With r2SCAN + transition-state theory, we obtain for amorphous indium gallium zinc oxide (In:Ga:Zn = 5:1:6 in atomic ratio) with interstitial hydrogen (number of atoms: 162, sample index: 3) (remark: a learned potential made the glass; not checked against measurements) a ratio of the proton's diffusivity to the deuteron's (at 100 °C) of 1.5, a ratio of the proton's diffusivity to the deuteron's (at 200 °C) of 1.4, a ratio of the proton's diffusivity to the deuteron's (at 300 °C) of 1.3 and a ratio of the proton's diffusivity to the deuteron's (at 400 °C) of 1.3.

With r2SCAN + transition-state theory, we obtain for interstitial H in amorphous InGaZnO4 (cooled at 3 K/ps) (168-atom sample no. 2) (remark: a learned potential made the glass; not checked against measurements) a ratio of the proton's diffusivity to the deuteron's (at 100 °C) of 1.7, a ratio of the proton's diffusivity to the deuteron's (at 200 °C) of 1.6 and a ratio of the proton's diffusivity to the deuteron's (at 300 °C) of 1.4.